formula, symmetry, method, relaxation-time-normalized electrical conductivity of the undoped crystal at 600 K [×10¹⁸ per Ω m s], relaxation-time-normalized electrical conductivity of the undoped crystal at 900 K [×10¹⁸ per Ω m s]
tetragonal MgGeP2 (magnesium germanium phosphide), "P-4m2, #115", HSE06 + SOC, 0.00072, 0.037